Computed values

Task: estimate the DFT (r2SCAN) result for an O atom (bonded to 3 In and 1 Ga; 2.95 Å from the defect) at an O vacancy holding one H (charge -1; as H on metal; the missing O was bonded to 2 Ga and 2 Zn; nearest metals Zn at 1.3 Å, Zn at 1.6 Å, Ga at 2.3 Å, In at 2.8 Å and Ga at 3.2 Å) in amorphous InGaZnO4 (cooled at 3 K/ps) (remark: not checked against measurements; a learned potential made the glass; it may ionize in a larger cell; metals trap two of the electrons, and in HSE06 such forms are almost never as stable as charge +1; without the cell's charged background, about 0.2 eV higher per unit of positive charge; with the core hole its sign may differ).
Answer: initial-state O 1s binding energy relative to the average for oxygen in the defect-free film 0.46 eV and defect-induced initial-state shift in the O 1s binding energy of the same atom 0.03 eV